DFT results

Compound & Symmetry & Case & Functional & Remark & Result \\
\hline
BaPt5 & P6/mmm, #191 & r2SCAN-relaxed structure & LAK + Boltzmann transport with a constant relaxation time & the same calculation in r2SCAN missed its lab check on Hall coefficients for a constant mean free path; the mean Hall coefficient's sign depends on the scattering that is assumed; may not be converged & ordinary weak-field Hall coefficient at 295 K (negative if electron-like) (field along a) 1.37 ×10⁻¹⁰ m³/C; ordinary weak-field Hall coefficient at 295 K (negative if electron-like) (field along c) 3.58 ×10⁻¹⁰ m³/C; ordinary weak-field Hall coefficient at 295 K (negative if electron-like) (averaged over directions) 2.11 ×10⁻¹⁰ m³/C \\
clean tungsten (110) surface & - & reaction Mo(PhEt)2 → C16H19Mo* + H* (by C-H scission; Mo(PhEt)2 = bis(ethylbenzene)molybdenum) at a full inhibitor layer of acetylacetone (enol) (bound by Hacac → C5H7O2* + ½ H2; 2.7 per nm²), less one molecule per cell,, in-plane cell area 1.48 nm², pressure of the gas 10 Pa & transition-state theory on r²SCAN+rVV10 & not checked against measurements; with estimated vibrations & Arrhenius activation energy of the reaction from the adsorbed state (250 °C) 0.03 eV; log10 of the prefactor of the reaction from the adsorbed state in s⁻¹ (250 °C) 13.1; log10 of the rate constant of the reaction from the adsorbed state in s⁻¹ (250 °C) 12.8; log10 of the reverse rate constant in s⁻¹ (250 °C) 2.4; log10 of the reaction probability per collision (250 °C) 0.0 \\
amorphous AlOF & - & reaction Al* + 3 F* → Al vacancy + AlF3(g) at a top Al atom (originally bonded to 4 F and 2 O), on a reconstructed surface, cell area 1.39 nm² & HSE06-D3(BJ)//r²SCAN+rVV10 & not checked against measurements; one site of one small amorphous model & desorption energy of the etch product 5.27 eV \\
silicon & Fd-3m, #227 & Si primary knock-on atom (PKA), PKA coordinated by 4 Si, 144-atom supercell, 0 K, recoil direction [1 -0.62 0.12], 43° from the direction to a bonded neighbor, impact parameter 1.0 Å with the Si atom 3.7 Å ahead, single trajectory, PKA energy 17.2 eV & r²SCAN molecular dynamics & from the last frame, without relaxing & number of vacant Si sites left 1; number of atoms left out of place (interstitial, shifted or on another element's site) 1; number of atoms that took a like atom's site 1; final distance of the struck atom from its site 4.5 Å \\